Simulation summary

r²SCAN predicts that Sr2MgIn2N4 (space group C2/m, monoclinic) has a crystallographic density Dx of 5.49 g cm⁻³, an energy relative to the most stable decomposition products of 52 meV atom⁻¹ and a cohesion energy of 3.83 eV atom⁻¹.